## ZrO2 (P42/nmc), H on O's site, in the growth that favours it most, with chemical potentials relative to the elements of -0.71 eV for H and -5.33 eV for O
r²SCAN with HSE06 band edges results
remark: not checked against measurements
formation energy with Fermi level at valence band top (charge +3): -10.47 eV
formation energy with Fermi level at valence band top (charge +1): -4.11 eV
formation energy with Fermi level at valence band top (charge -1): 6.04 eV
formation energy with Fermi level at valence band top (charge -2): 11.20 eV
formation energy with Fermi level in mid gap: -1.91 eV

## gaseous Ti(tBu)Cl3⁻, doublet, anion of: (tert-butyl)trichlorotitanium
ωB97X-D3(BJ) results
largest Cl-Ti-Cl angle: 115 degrees

## amorphous MoO3 with 4.1 OH/nm² (model of the native oxide on Mo), reaction [C2H3O2]* + Hf(NMe2)4 → NMe2* + [C2H3O2]Hf(NMe2)3* (Hf(NMe2)4 = tetrakis(dimethylamido)hafnium) at a full inhibitor layer of acetic acid (bound by AcOH + OH* → C2H3O2* + H2O; 4.1 per nm²), lateral cell area 1.46 nm², under 10 Pa of gas
transition-state theory on optB88-vdW//r²SCAN+rVV10 results
remark: not checked against measurements; a lower path may exist; a structure isn't fully relaxed; from a constrained structure, not a true saddle; includes a rearrangement of the surface; one patch of a glass that a learned potential made; the reference layer relaxed to a lower form; with estimated vibrations
log10 of the forward rate per site in s⁻¹, ignoring the reverse reaction (250 °C): 4.1

## amorphous In-Ga-Zn-O (In:Ga:Zn = 4:1:1), In atom (with a share of the trapped electrons; neighbours O at 2.18, 2.19, 2.23 and 2.56 Å; nearest metal In at 2.95 Å; 1.73 Å from the defect) at an O vacancy holding one H (charge -1; as H on metal; the missing O was bonded to 2 In and 1 Ga; nearest metals In at 1.7 Å, In at 1.8 Å, In at 2.1 Å, In at 3.0 Å and In at 3.6 Å)
r²SCAN ΔSCF results
remark: not checked against measurements; a learned potential made the glass; it may ionize in a larger cell; metals trap two of the electrons, and in HSE06 such forms are almost never as stable as charge +1; without the cell's charged background, about 0.2 eV higher per unit of positive charge
core-level In 3d binding-energy shift (relative to its element's mean in the defect-free film): -0.27 eV

## perovskite polymorph of SrTiO3, (001) layer biaxially strained by -3%, I4cm space group, pseudocubic a axis no longer than b
PBEsol results
remark: not checked against measurements; the cell is polar, so this may be a frozen ferroelectric's response; omits the quantum motion that keeps real SrTiO3 non-polar
ionic polarization from formal charges: 21.0 μC/cm²

## SiC (No. 216), Zr substituting for Si at the (110) antiphase boundary, after shear displacement parallel to the boundary plane, starting from the ideal structure, defect charge q = 0
r2SCAN results
distance from Zr to its nearest atom (on the site nearest the fault plane): 2.09 Å
distance from Zr to its nearest atom (far from the fault): 2.107 Å
relaxation volume (far from the fault): 10.8 Å³

## GaN (gallium nitride), Hf substituting for Ga, charge-state-specific ground-state geometry
r2SCAN results
remark: not checked against measurements
lowest principal value of the elastic dipole (positive if it expands the crystal) (charge +1, Fermi level at the valence band top): 4.9 eV
middle principal value of the elastic dipole (positive if it expands the crystal) (charge +1, Fermi level at the valence band top): 11.1 eV
highest principal value of the elastic dipole (positive if it expands the crystal) (charge +1, Fermi level at the valence band top): 11.1 eV

## Al at the coincidence interface of Cu(001) with TiN(001), substituting on the most compressed Cu site, one solute atom per 0.83 nm², matched at 13:9 surface cells, rotated by 33.7°, TiN strained by 1.5% and 1.5%
r2SCAN results
remark: not checked against measurements; an idealized interface, with no sites tried inside the TiN
segregation energy from a substitutional site in bulk Cu (negative if bound): -0.09 eV

## Si, Ge interstitial, net spin moment: 1 μB for charge +1, 0 μB for charge 0, metastable defect configuration for charge +1
DD-r²SCAN + one-dimensional multiphonon theory with HSE06 coupling results
remark: one charge is never the lowest (negative U); one vibration describes it poorly; from an extrapolated curve; other routes probably dominate; such values missed their lab check badly, and real capture can be far faster
direct multiphonon capture cross-section at 300 K (electron capture at charge +1): 3.4e-19 cm²

## BH2N(CH3)2* dissociation into N(CH3)2* and BH2* on W(110)
optB88-vdW//rev-vdW-DF2 results
remark: not checked against measurements
reaction energy (each species adsorbed separately): 0.37 eV

## bis(N,N'-diisopropylacetamidinato)manganese adsorbed on α-cristobalite SiO2(101) with 4.9 single silanols per nm², coverage 0.61 per nm², reacted: MnC16H36N4 (with H2 from the surface, on O), 2 Mn-N bonds opened
rev-vdW-DF2//r²SCAN+rVV10 results
remark: the same calculation in r2SCAN+rVV10 missed its lab check; other products may be lower
reactive adsorption energy from the gas (negative if exothermic): -3.05 eV

## W-doped SnO2 (P42/mnm, 2.08% of Sn sites substituted, 5.7×10²⁰ cm⁻³), periodic neutral impurities, r2SCAN lattice of the undoped host, spin-orbit coupling neglected
TASK on r²SCAN geometries results
remark: not checked against measurements; dopant states pin the Fermi level, so the carrier count is an estimate
calculated mean energy of the majority-spin impurity band in the gap (above the valence band edge): 1.77 eV
calculated bottom of the majority-spin impurity band in the gap (above the valence band edge): 1.76 eV
calculated top of the majority-spin impurity band in the gap (above the valence band edge): 1.77 eV
filling of the majority-spin impurity band in the gap: 100 %
share on W of the majority-spin impurity band in the gap: 71 %
share on W's neighbors of the majority-spin impurity band in the gap: 9 %

## V_N in a TaN(001)/a-Al2O3/TaN(001) stack, 4.4 Å into the electrode, measured from interface 1, bonded to 6×Ta, 8.0×10¹³/cm²
PBEsol results
remark: one site in one model; includes a wider rearrangement of the stack; only its sign was checked against measurements
shift of the electron barrier (positive if the effective work function rises): 0.05 eV

## amorphous In-Ga-Zn-O (In:Ga:Zn = 5:1:3), O atom (bonded to 1 In, 1 Ga and 2 Zn; 2.81 Å from the defect) at interstitial H (charge -1; as H on metal; nearest metals Zn at 1.7 Å, In at 1.8 Å, Zn at 2.6 Å, Zn at 3.1 Å and Ga at 3.2 Å)
LAK on r²SCAN geometries results
remark: such values missed their lab check; a learned potential made the glass; usually not the lowest form at this charge
quadrupole coupling C_Q of ¹⁷O: -2.51 MHz

## one Ir atom on a substrate-free InSe single layer with an isolated Se vacancy in the uppermost Se plane, at the site where it settles coming from above
r²SCAN+rVV10 results
Bader charge of Ir: -0.61 e
Hirshfeld moment of Ir: 0.90 μB
net spin moment: 1 μB
shortest Ir-In distance: 2.59 Å

## interstitial Ge atom in fluorinated silicate glass (SiOF) containing 7% F, charge 0 e, most stable site in each amorphous cell, cell-averaged
r2SCAN results
remark: not checked against measurements; the glass is a bond-switching model
solution energy (against bulk Ge): 3.03 eV
solution energy (against a free Ge atom): -0.85 eV